First-principles data

When an adlayer of atomic N on Si-terminated TiSi(210) (axes b < c < a) (0.97 nm² cell) is calculated with rev-vdW-DF2 (remark: not checked against measurements; the surface itself rearranges; lies above a mixture of thinner and denser layers in rev-vdW-DF2; may be far too high, as forms that rebuild the surface were set aside), the mean formation energy per adsorbate (12.3 per nm², against N2(g)) is -0.95 eV.

We ran rev-vdW-DF2 on NH₂ adsorbed on Ni-terminated δ-Ni₂Si(100) (axes b < a < c) (surface cell area 1.05 nm²) (remark: not checked against measurements; the surface itself rearranges; at best metastable in rev-vdW-DF2; a forced packing, past saturation) and found that its mean formation energy per adsorbate (15.3 per nm², against NH3(g) and H2(g)) is 0.39 eV.

We ran optB88-vdW//rev-vdW-DF2 on B adatom overlayer on Rh(211) (surface cell area 1.07 nm²) (remark: the surface itself rearranges) and found that its mean formation energy per adsorbate (23.4 per nm², against BH3(g) and H2(g)) is -1.33 eV.

We ran rev-vdW-DF2 on an adlayer of atomic F on Al/Co-terminated CoAl(110) (0.91 nm² cell) (remark: not checked against measurements; lies above a mixture of thinner and denser layers in rev-vdW-DF2) and found that its mean formation energy per adsorbate (6.6 per nm², against F2(g)) is -3.70 eV.

When a layer of surface-bound SiH on a (110) slab of tetragonal MoSi₂ terminated by both Mo and Si atoms (surface cell area 1.25 nm²) is calculated with rev-vdW-DF2 (remark: not checked against measurements), the mean formation energy per adsorbate (0.8 per nm², against SiH4(g) and H2(g)) is -0.74 eV, the mean formation energy per adsorbate (2.4 per nm², against SiH4(g) and H2(g)) is -0.62 eV, the mean formation energy per adsorbate (5.6 per nm², against SiH4(g) and H2(g)) is -0.64 eV, the mean formation energy per adsorbate (8.0 per nm², against SiH4(g) and H2(g)) is -0.62 eV, the mean formation energy per adsorbate (12.0 per nm², against SiH4(g) and H2(g)) is -0.54 eV and the mean formation energy per adsorbate (12.8 per nm², against SiH4(g) and H2(g)) is -0.44 eV.

We ran rev-vdW-DF2 on an adlayer of Me-amd on Si-terminated CoSi2(111) (1.49 nm² cell, Me-amd: N,N'-dimethylacetamidinate) (remark: not checked against measurements) and found that its mean formation energy per adsorbate (0.7 per nm², against CH4(g), NH3(g) and H2(g)) is 2.96 eV, its mean formation energy per adsorbate (1.3 per nm², against CH4(g), NH3(g) and H2(g)) is 3.09 eV, its mean formation energy per adsorbate (2.0 per nm², against CH4(g), NH3(g) and H2(g)) is 3.17 eV, its mean formation energy per adsorbate (2.7 per nm², against CH4(g), NH3(g) and H2(g)) is 3.29 eV and its mean formation energy per adsorbate (3.4 per nm², against CH4(g), NH3(g) and H2(g)) is 3.45 eV.

We ran RPBE//rev-vdW-DF2 on the O* adlayer on C54-TiSi₂(131) (Si/Ti termination, a < b < c) (surface cell area 1.11 nm²) (remark: not checked against measurements; the surface itself rearranges) and found that its mean formation energy per adsorbate (8.1 per nm², against O2(g)) is -3.52 eV and its mean formation energy per adsorbate (10.9 per nm², against O2(g)) is -3.41 eV.

When SiH* on Mo(321) (surface cell area 1.11 nm²) is calculated with r2SCAN+rVV10//rev-vdW-DF2 (remark: at best metastable in rev-vdW-DF2), the mean formation energy per adsorbate (16.2 per nm², against SiH4(g) and H2(g)) is -0.97 eV.

When B adatom overlayer on Co(0001) (surface cell area 0.85 nm²) is calculated with r2SCAN+rVV10//rev-vdW-DF2 (remark: not checked against measurements), the mean formation energy per adsorbate (1.2 per nm², against BH3(g) and H2(g)) is -0.05 eV.

We ran optB88-vdW//rev-vdW-DF2 on a layer of atomic chlorine adsorbed on the nitrogen-terminated (101̄1) face of ε-TaN (surface cell area 1.12 nm²) (remark: not checked against measurements; the surface itself rearranges; lies above a mixture of thinner and denser layers in rev-vdW-DF2) and found that its mean formation energy per adsorbate (11.6 per nm², against Cl2(g)) is -1.97 eV.

When the (0001) facet of Ti₅Si₃, Si/Ti-terminated, with adsorbed CH₃CH(CH₃)O (surface cell area 1.44 nm²) is calculated with optB88-vdW//rev-vdW-DF2 (remark: not checked against measurements), the mean formation energy per adsorbate (2.1 per nm², against CH4(g), H2O(g) and H2(g)) is -0.74 eV.

We ran RPBE//rev-vdW-DF2 on an adlayer of nitrogen atoms on the Ni/Si-terminated NiSi(010) slab (bulk lattice parameters b < a < c) (surface cell area 1.16 nm²) (remark: not checked against measurements; the surface itself rearranges) and found that its mean formation energy per adsorbate (8.7 per nm², against N2(g)) is -0.32 eV, its mean formation energy per adsorbate (10.4 per nm², against N2(g)) is -0.15 eV, its mean formation energy per adsorbate (12.1 per nm², against N2(g)) is -0.06 eV and its mean formation energy per adsorbate (13.9 per nm², against N2(g)) is 0.07 eV.

We ran r2SCAN+rVV10//rev-vdW-DF2 on an adlayer of NbCp on Si-terminated NbSi2(10-12) (1.53 nm² cell) (remark: not checked against measurements; the program warned about an electronic state) and found that its mean formation energy per adsorbate (5.2 per nm², against Nb(s), CH4(g) and H2(g)) is 6.12 eV.

When the (110) facet of NiAl, Al/Ni-terminated, with adsorbed Al(CH₃) (surface cell area 0.94 nm²) is calculated with optB88-vdW//rev-vdW-DF2 (remark: not checked against measurements; the surface itself rearranges), the mean formation energy per adsorbate (10.7 per nm², against Al(s), CH4(g) and H2(g)) is 0.14 eV.

When CH₃C* on W(110) (surface cell area 1.14 nm²) is calculated with RPBE//rev-vdW-DF2 (remark: the surface itself rearranges; at best metastable in rev-vdW-DF2; a forced packing, past saturation), the mean formation energy per adsorbate (12.3 per nm², against CH4(g) and H2(g)) is 2.99 eV.

When CH₃O* on Ru(101̄1) (surface cell area 0.93 nm²) is calculated with r2SCAN+rVV10//rev-vdW-DF2 (remark: lies above a mixture of thinner and denser layers in rev-vdW-DF2), the mean formation energy per adsorbate (11.9 per nm², against CH4(g), H2O(g) and H2(g)) is 1.13 eV.

We ran RPBE//rev-vdW-DF2 on F adatom overlayer on Cu(111) (surface cell area 0.9 nm²) and found that its mean formation energy per adsorbate (1.1 per nm², against F2(g)) is -2.52 eV, its mean formation energy per adsorbate (4.4 per nm², against F2(g)) is -2.53 eV, its mean formation energy per adsorbate (6.7 per nm², against F2(g)) is -2.49 eV, its mean formation energy per adsorbate (8.9 per nm², against F2(g)) is -2.44 eV, its mean formation energy per adsorbate (11.1 per nm², against F2(g)) is -2.29 eV and its mean formation energy per adsorbate (13.3 per nm², against F2(g)) is -2.11 eV.

We ran rev-vdW-DF2 on an adlayer of atomic N on Ru/Si-terminated CsCl-type RuSi(110) (0.97 nm² cell) (remark: not checked against measurements; the surface itself rearranges) and found that its mean formation energy per adsorbate (6.2 per nm², against N2(g)) is -0.06 eV, its mean formation energy per adsorbate (8.2 per nm², against N2(g)) is -0.04 eV, its mean formation energy per adsorbate (12.3 per nm², against N2(g)) is 0.04 eV, its mean formation energy per adsorbate (14.4 per nm², against N2(g)) is 0.15 eV and its mean formation energy per adsorbate (16.5 per nm², against N2(g)) is 0.22 eV.

We ran optB88-vdW//rev-vdW-DF2 on an adlayer of NH on Al-terminated γ-TiAl(110) (surface cell area 1.37 nm²) (remark: not checked against measurements; the surface itself rearranges; lies above a mixture of thinner and denser layers in rev-vdW-DF2) and found that its mean formation energy per adsorbate (11.0 per nm², against NH3(g) and H2(g)) is -1.01 eV.

When an adlayer of atomic O on Si-terminated IrSi(011) (axes b < a < c) (1.57 nm² cell) is calculated with RPBE//rev-vdW-DF2 (remark: not checked against measurements; the surface itself rearranges; lies above a mixture of thinner and denser layers in rev-vdW-DF2), the mean formation energy per adsorbate (5.1 per nm², against O2(g)) is -2.05 eV.

We ran optB88-vdW//rev-vdW-DF2 on an adlayer of atomic Sc on Sc/Si-terminated ScSi(010) (axes c < a < b) (surface cell area 1.16 nm²) (remark: not checked against measurements; the program warned about an electronic state) and found that its mean formation energy per adsorbate (10.3 per nm², against Sc(s)) is 0.23 eV.

When CH₃C adlayer on the Si-terminated Mo₅Si₃ (110) facet (surface cell area 1.01 nm²) is calculated with rev-vdW-DF2 (remark: not checked against measurements), the mean formation energy per adsorbate (1.0 per nm², against CH4(g) and H2(g)) is 1.36 eV, the mean formation energy per adsorbate (3.0 per nm², against CH4(g) and H2(g)) is 1.33 eV, the mean formation energy per adsorbate (4.0 per nm², against CH4(g) and H2(g)) is 1.44 eV, the mean formation energy per adsorbate (6.0 per nm², against CH4(g) and H2(g)) is 1.55 eV, the mean formation energy per adsorbate (7.0 per nm², against CH4(g) and H2(g)) is 1.67 eV and the mean formation energy per adsorbate (8.0 per nm², against CH4(g) and H2(g)) is 1.78 eV.

When an adlayer of TiCp on N/Ti-terminated TiN(100) (1.34 nm² cell) is calculated with r2SCAN+rVV10//rev-vdW-DF2 (remark: not checked against measurements), the mean formation energy per adsorbate (0.7 per nm², against Ti(s), CH4(g) and H2(g)) is 5.60 eV and the mean formation energy per adsorbate (5.2 per nm², against Ti(s), CH4(g) and H2(g)) is 5.59 eV.

When B adatom overlayer on Ir(211) (surface cell area 1.09 nm²) is calculated with rev-vdW-DF2 (remark: the surface itself rearranges), the mean formation energy per adsorbate (11.0 per nm², against BH3(g) and H2(g)) is -1.51 eV and the mean formation energy per adsorbate (20.1 per nm², against BH3(g) and H2(g)) is -1.34 eV.

We ran rev-vdW-DF2 on atomic F adlayer on Si-terminated TaSi₂(101̄2) (surface cell area 1.53 nm²) (remark: not checked against measurements; the surface itself rearranges) and found that its mean formation energy per adsorbate (9.8 per nm², against F2(g)) is -3.92 eV and its mean formation energy per adsorbate (11.8 per nm², against F2(g)) is -3.87 eV.

We ran optB88-vdW//rev-vdW-DF2 on BH* on Pt(111) (surface cell area 1.29 nm²) and found that its mean formation energy per adsorbate (0.8 per nm², against BH3(g) and H2(g)) is -2.23 eV, its mean formation energy per adsorbate (2.3 per nm², against BH3(g) and H2(g)) is -2.20 eV, its mean formation energy per adsorbate (4.7 per nm², against BH3(g) and H2(g)) is -2.11 eV, its mean formation energy per adsorbate (7.0 per nm², against BH3(g) and H2(g)) is -2.03 eV, its mean formation energy per adsorbate (9.3 per nm², against BH3(g) and H2(g)) is -1.92 eV and its mean formation energy per adsorbate (11.7 per nm², against BH3(g) and H2(g)) is -1.80 eV.

When an adlayer of MoCp on Si-terminated Mo3Si(110) (surface cell area 1.35 nm²) is calculated with rev-vdW-DF2 (remark: not checked against measurements), the mean formation energy per adsorbate (0.7 per nm², against Mo(s), CH4(g) and H2(g)) is 4.22 eV, the mean formation energy per adsorbate (1.5 per nm², against Mo(s), CH4(g) and H2(g)) is 4.27 eV, the mean formation energy per adsorbate (2.2 per nm², against Mo(s), CH4(g) and H2(g)) is 4.33 eV, the mean formation energy per adsorbate (3.0 per nm², against Mo(s), CH4(g) and H2(g)) is 4.74 eV and the mean formation energy per adsorbate (4.4 per nm², against Mo(s), CH4(g) and H2(g)) is 5.24 eV.

When C adatom overlayer on Al/Ir-terminated IrAl(110) (surface cell area 1.02 nm²) is calculated with rev-vdW-DF2 (remark: not checked against measurements), the mean formation energy per adsorbate (1.0 per nm², against CH4(g) and H2(g)) is 2.34 eV, the mean formation energy per adsorbate (3.9 per nm², against CH4(g) and H2(g)) is 2.68 eV, the mean formation energy per adsorbate (4.9 per nm², against CH4(g) and H2(g)) is 2.82 eV and the mean formation energy per adsorbate (5.9 per nm², against CH4(g) and H2(g)) is 2.88 eV.

When the (111) facet of Al₃Sc, Al/Sc-terminated, with adsorbed CN (surface cell area 1.16 nm²) is calculated with rev-vdW-DF2 (remark: not checked against measurements; the surface itself rearranges; may be far too high, as forms that rebuild the surface were set aside), the mean formation energy per adsorbate (6.9 per nm², against CH4(g), NH3(g) and H2(g)) is 2.10 eV, the mean formation energy per adsorbate (7.7 per nm², against CH4(g), NH3(g) and H2(g)) is 2.16 eV and the mean formation energy per adsorbate (8.6 per nm², against CH4(g), NH3(g) and H2(g)) is 2.24 eV.

We ran optB88-vdW//rev-vdW-DF2 on CHC adlayer on the Si-terminated NiSi₂ (111) facet (surface cell area 1.15 nm²) (remark: not checked against measurements; the surface itself rearranges; lies above a mixture of thinner and denser layers in rev-vdW-DF2) and found that its mean formation energy per adsorbate (2.6 per nm², against CH4(g) and H2(g)) is 3.51 eV, its mean formation energy per adsorbate (3.5 per nm², against CH4(g) and H2(g)) is 3.47 eV and its mean formation energy per adsorbate (9.5 per nm², against CH4(g) and H2(g)) is 3.68 eV.

We ran rev-vdW-DF2 on an adlayer of OH on Si-terminated PtSi(011) (axes b < a < c) (1.58 nm² cell) (remark: not checked against measurements; lies above a mixture of thinner and denser layers in rev-vdW-DF2) and found that its mean formation energy per adsorbate (2.5 per nm², against H2O(g) and H2(g)) is -1.51 eV.

When C5H5 adsorbed on the Co/Si-terminated CoSi(100) surface (surface cell area 1.56 nm²) is calculated with r2SCAN+rVV10//rev-vdW-DF2 (remark: not checked against measurements; lies above a mixture of thinner and denser layers in rev-vdW-DF2; the slab's lower magnetic state isn't used), the mean formation energy per adsorbate (3.2 per nm², against CH4(g) and H2(g)) is 5.83 eV.